Q: What does r2SCAN+rVV10 give for the (110) surface of Ag2Al2Te3S (C2)?
A: The surface energy is 0.45 J/m^2.

Task: estimate the r2SCAN result for a (1 0 1)-oriented surface of Bi1 Li1 O4 Si1 (Pnma, No. 62).
Answer: surface energy 0.70 J/m^2

Q: What does r2SCAN give for a (0 1 0)-oriented surface of Ag5 Mg6 Pt1 (Cmmm, No. 65)?
A: The surface energy is 0.94 J/m^2.

Q: What does r2SCAN give for a (0 1 2)-oriented surface of Bi1 O4 Zr1 (P2/c, No. 13) (remark: perhaps lowered by a distortion)?
A: The surface energy is 0.73 J/m^2.